{"formula": "Ca₂NiPtP₂", "sg": "Pmc2₁", "case": "aluminum interstitial defect (Alᵢ)", "xc": "r2SCAN", "binding energy of an extra aluminum atom to the host lattice [eV]": -1.26, "insertion voltage for a single Al atom [V]": -0.42, "volume change on inserting one Al atom [Å3]": 8.4, "change in the cell's net magnetic moment due to a single aluminum interstitial [μ_B]": 0.00}
{"formula": "EuMgPd", "sg": "Pnma", "case": "aluminum interstitial defect (Alᵢ)", "xc": "r2SCAN", "remark": "with one Pd atom pushed out of its site, with the framework broken", "binding energy of an extra aluminum atom to the host lattice [eV]": -1.30}
{"formula": "Zr₄N₅", "sg": "C2/m", "case": "aluminum interstitial defect (Alᵢ)", "xc": "r2SCAN", "remark": "with one Zr atom pushed out of its site, with the framework broken", "binding energy of an extra aluminum atom to the host lattice [eV]": 0.49}
{"formula": "Al₅Ge", "sg": "Cmmm", "case": "interstitial aluminum (Alᵢ)", "xc": "r2SCAN", "remark": "with one Ge atom pushed out of its site, with the framework broken", "binding energy of an extra aluminum atom to the host lattice [eV]": -1.25}
{"formula": "Rh₂WO₆", "sg": "P4₂/mnm", "case": "aluminum interstitial defect (Alᵢ)", "xc": "r2SCAN", "binding energy of an extra aluminum atom to the host lattice [eV]": 2.08, "insertion voltage for a single Al atom [V]": 0.69, "volume change on inserting one Al atom [Å3]": 14.8, "change in the cell's net magnetic moment due to a single aluminum interstitial [μ_B]": 2.64}
{"formula": "HfZrO4", "sg": "P21/c", "case": "interstitial Al", "xc": "r2SCAN", "remark": "may include the filling of a band", "binding energy of an extra aluminum atom to the host lattice [eV]": -3.72, "insertion voltage for a single Al atom [V]": -1.24}
{"formula": "magnesium heptaboride", "sg": "Imma", "case": "aluminum interstitial defect (Alᵢ)", "xc": "r2SCAN", "remark": "may include the filling of a band", "binding energy of an extra aluminum atom to the host lattice [eV]": -4.67, "insertion voltage for a single Al atom [V]": -1.56}
{"formula": "Sc₈C₃N", "sg": "R3̄m", "case": "aluminum interstitial defect (Alᵢ)", "xc": "r2SCAN", "remark": "for that concentration alone", "binding energy of an extra aluminum atom to the host lattice [eV]": -2.04}
{"formula": "Ta2V2C3", "sg": "C2/m", "case": "interstitial Al", "xc": "r2SCAN", "binding energy of an extra aluminum atom to the host lattice [eV]": -4.16, "insertion voltage for a single Al atom [V]": -1.39, "volume change on inserting one Al atom [Å3]": 16.1, "change in the cell's net magnetic moment due to a single aluminum interstitial [μ_B]": 0.00}
{"formula": "ordered In₀.₅Ga₀.₅N", "sg": "Pmc2₁", "case": "aluminum interstitial defect (Alᵢ)", "xc": "r2SCAN", "remark": "may include the filling of a band, with the framework broken", "binding energy of an extra aluminum atom to the host lattice [eV]": -3.51}
{"formula": "Mn5Si3-type pentatitanium trisilicide", "case": "aluminum interstitial defect (Alᵢ)", "xc": "r2SCAN", "binding energy of an extra aluminum atom to the host lattice [eV]": -1.45, "insertion voltage for a single Al atom [V]": -0.48, "volume change on inserting one Al atom [Å3]": 15.6, "change in the cell's net magnetic moment due to a single aluminum interstitial [μ_B]": 0.42}
{"formula": "ScTaN2", "sg": "P63/mmc", "case": "interstitial Al", "xc": "r2SCAN", "remark": "with one N atom pushed out of its site, with the framework broken", "binding energy of an extra aluminum atom to the host lattice [eV]": -10.64}
{"formula": "Ta₄GaC₃", "sg": "P6₃/mmc", "case": "aluminum interstitial defect (Alᵢ)", "xc": "r2SCAN", "remark": "with one Ga atom pushed out of its site, with the framework broken", "binding energy of an extra aluminum atom to the host lattice [eV]": -2.18}
{"formula": "titanium(II) sulfide", "sg": "P6₃/mmc", "case": "aluminum interstitial defect (Alᵢ)", "xc": "PBEsol", "binding energy of an extra aluminum atom to the host lattice [eV]": -4.77, "insertion voltage for a single Al atom [V]": -1.59, "volume change on inserting one Al atom [Å3]": 18.1, "change in the cell's net magnetic moment due to a single aluminum interstitial [μ_B]": 0.00}
{"formula": "Ti₃MoC₃", "sg": "Cmcm", "case": "aluminum interstitial defect (Alᵢ)", "xc": "r2SCAN", "binding energy of an extra aluminum atom to the host lattice [eV]": -3.72, "insertion voltage for a single Al atom [V]": -1.24, "volume change on inserting one Al atom [Å3]": 15.1, "change in the cell's net magnetic moment due to a single aluminum interstitial [μ_B]": 0.00}
{"formula": "Mg₂Cd₃In₆", "sg": "P1̄", "case": "aluminum interstitial defect (Alᵢ)", "xc": "r2SCAN", "remark": "with the framework broken", "binding energy of an extra aluminum atom to the host lattice [eV]": -0.74}